Computed values

| Formula | Symmetry | System | observed | Theory | Result |
|---|---|---|---|---|---|
| ZrGe2 | P21/m | - | ZrGe2 (oC12 (ZrSi2), Cmcm): band gap 0 eV (a metal, no gap) | HISS | theoretical bandgap energy 0.00 eV |
| NaLuSe2 | R-3m | (11-20) surface, 10.0 Å film | - | PET-OMAD-S (machine-learned potential) | surface energy γ 0.69 J m-2 |
| trigonal Co2Al2Si | P-3m1 | substitutional Pb on the Al site, 1 in every 12 substituted | - | LDA | N(E) within ~0.4 eV of E_F 0.570 states/eV per atom |
| monoclinic ScHfAu4 | C2/m | (010) surface, 7.0 Å thin film | - | PBEsol | work function Φ 4.13 eV |
| tetragonal Fe4Pt3Ni | P4/mmm | (110) surface, 5.6 Å thin film | - | r2SCAN | work function Φ 4.90 eV |
| monoclinic ordered In0.5Ga1.5NAs | Cm | (010) surface, 7.2 Å thin film | - | PBEsol | ionization potential 4.86 eV |
| monoclinic CuFeI4 | C2 | - | - | HSE12 | theoretical maximum gap around the Fermi energy 2.182 eV; theoretical HOMO-LUMO energy gap ΔE_HL 2.182 eV; largest on-site spin moment 3.889 Bohr magnetons |
| Mg3Pd | - | (11-20) slab, film thickness ~12 Å | - | HSE06 | theoretical bandgap energy 0.00 eV |